First-principles data

rhombohedral Ti₇N₃ (space group R3m); r2SCAN; volume per atom 12.9 Å³ per atom